Simulation summary

With B3LYP-D4/C-PCM with 12 explicit outer waters, we obtain for [Ru(C₃H₄N₂)₂(H₂O)₄]2+ in water (octahedral, singlet, ligand bound by 2 ring N, protonated at ring N ×2; ligand, in any protonation state: imidazole) an average Ru–N(ring) bond length of 2.036 Å, a d_avg(Ru–OH₂) of 2.176 Å, a number of hydrogen bonds accepted from the solute by outer-shell water molecules of 9 and a number of H-bonds accepted by the solute from the outer waters of 3.